First-principles data

compound, system, method, remark, result
first transition state in the aqueous cleavage of the Si-O bond of Si(OH)3-OSi(NH2)3 (a cluster model of silicon oxynitride) by H3PO4, "3 further explicit waters, etchant at 1 mol/L, associative path; at this point: Si-O forms", B3LYP-D4/C-PCM, -, d(Si–O) for the bond to the leaving group 1.651 Å; imaginary-mode frequency ν_i (magnitude) 122 cm-1; length of the forming Si–O bond 2.221 Å; angle θ between the incipient bond and the bond to the leaving group (LG) 80 deg
gaseous SnH2(NMe2)2, name: bis(dimethylamido)dihydridotin, G0W0@ωB97X-D3(BJ)//ωB97X-D3(BJ), not checked against measurements, "binding energy of occupied level 8, counted from the highest, with levels of like energy grouped 14.5 eV; binding energy of occupied level 9, counted from the highest, with levels of like energy grouped 15.0 eV; binding energy of occupied level 10, counted from the highest, with levels of like energy grouped 15.3 eV; binding energy of occupied level 11, counted from the highest, with levels of like energy grouped 15.6 eV; binding energy of occupied level 12, counted from the highest, with levels of like energy grouped 17.1 eV; binding energy of occupied level 13, counted from the highest, with levels of like energy grouped 19.8 eV"
baddeleyite-type HfO2, "N interstitial adjacent to Ti on the Hf site, charge +2, spin 1/2, about C1 symmetry, nucleus: N with 2 O at 1.35 to 1.36 Å, 3 Hf at 2.43 to 2.93 Å and 1 Ti at 2.59 Å, part of the defect and with the most spin", HSE, -, integrated p spin density inside the atomic PAW sphere 0.503 electrons
amorphous In-Ga-Zn-O (In:Ga:Zn = 2:1:3), "O atom (neighbours Zn at 2.01 Å (which has 4 O), In at 2.14 Å (5 O), In at 2.14 Å (5 O), In at 2.37 Å (5 O)), defect-free, melt-quenched sample 2, broadened by 1 eV, energy scale aligned to the experimental peak of ZnO", LAK with a full core hole on r²SCAN geometries, such values missed their lab check; a learned potential made the glass, X-ray absorption onset E_onset at the O K edge (0.25 Mb criterion) 531.59 eV; absorption-weighted mean photon energy ⟨E⟩ at the O K edge from 528 to 548 eV 537.97 eV; photon energy of the 1st of 3 absorption maxima at the oxygen K edge 532.9 eV; position of the 2nd of 3 oxygen K-edge absorption peaks 537.0 eV; O K-edge XANES peak position (peak 3 of 3) 539.0 eV
Si vacancy near the interface of a SiO2 layer on 4H-SiC(1-100), "4-fold C-coordinated site in 4H-SiC, 5.5 Å away from interface 1", HSE, one site in one model; the defect moves or rebonds away from this site; this method missed its lab check, "A_iso(C-13) at the site of maximum spin density, q = +1 124.0 MHz"
adsorbate-free Ni(111) surface, "ordered monolayer of the phosphonic acid C6H7O3P (R-PO(OH)2 → RPO3H* + ½ H2, R = phenyl), molecules packed at 4.81 per nm², 2 to a cell", r²SCAN+rVV10 on rev-vdW-DF2 geometries, not checked against measurements; uncertain by about 0.2 μB, spin moment of the ferromagnetic slab after coating minus that before 0.2 μB per molecule
(110) surface of ZnF2, "ligand transfer F* + SiCl4 → Cl* + SiFCl3, which hands Cl to a top Zn atom (originally bonded to 5 F), 1.65 nm² supercell", r²SCAN+rVV10, this method missed its lab check on barriers; a more strongly bound state lies off this path, "overall activation energy with desorption included, taken as the largest climb from any state to a later one 0.66 eV"
clean GaP(110) slab, "etch step *GaCl2 + HCl(g) → *GaCl2-Cl + H (on 1 P), where Cl is shared with Ga (HCl splitting its H-Cl bond; once the site has reacted with 2 HCl), 1.25 nm² supercell", r²SCAN+rVV10, -, "zero-point correction to the activation barrier (from an intermediate) -0.02 eV; ΔZPE of the transition state relative to the separated reactants -0.04 eV; ΔZPE_ads (before reaction) 0.05 eV; zero-point energy correction to the reaction energy, from separated reactants to product 0.07 eV"
"P42/nmc tetragonal HfO2, Al on 12.5% of cation sites, compensating O vacancies on 3.12% of O sites", "0% biaxial strain relative to the polar phase's (111) plane, lowest-energy orientation for this phase, one Hf28Al4O62 SQS cell", GGA-PBEsol, "the same calculation in r2SCAN+rVV10 missed its lab check; a more distorted form of the stress-free polar phase is lower; the tetragonal cell is distorted, and is tetragonal only on average", relative energy with respect to the ferroelectric Pca2_1 film -49.0 meV per formula unit
reaction Co(iPr-amd)2* → Co(iPr-amd)* + iPr-amd* on Si-terminated CoSi2(111) precovered with 6.1 Co per nm², "1.49 nm² cell, iPr-amd: N,N'-diisopropylacetamidinate", r²SCAN+rVV10//rev-vdW-DF2, "the same calculation in rev-vdW-DF2 missed its lab check on clean surfaces' barriers; the program warned about an electronic state; DFT didn't follow the whole path; may be bound too weakly, as this method favours another spin; the top lies below the separated reactants or products", reaction barrier measured from the adsorbed reactant -0.40 eV
amorphous ternary oxide containing gallium and zinc in a mole ratio of 2 to 1, "Ga atom (bonded to 4 O; 3.13 Å from the defect) at interstitial H (charge +1; as a hydroxyl; nearest metals Ga at 2.4 Å, Zn at 2.5 Å, Ga at 2.6 Å, Ga at 3.0 Å and Ga at 3.1 Å)", LAK on r²SCAN geometries, such values missed their lab check; a learned potential made the glass, gallium-71 quadrupolar coupling C_Q -8.8 MHz
cassiterite (SnO2), "Fe on the Sn site, defect conc. 1E20/cm3, q = -1, 5 unpaired e⁻, directional avg., excl. free-carrier scattering", PBEsol (partly with r²SCAN force constants) + T-matrix and Boltzmann transport, the same calculation in r2SCAN missed its lab check on dopants that give free carriers; the defect's scattering is probably a little low; leaves out scattering by the defect's spin or reorientation, drop in κ_lat at T = 300 K 7.9 %; excess thermal resistivity at 300 K 2.2 m K/kW